[HSE12s] zirconium niobium nitride (ZrNbN₂) (P4/mmm) (remark: doubtful: the cell and its end members may not have kept one structure): E_mix (ref. ZrN and NbN, both Fm-3m) = 24.39 meV per atom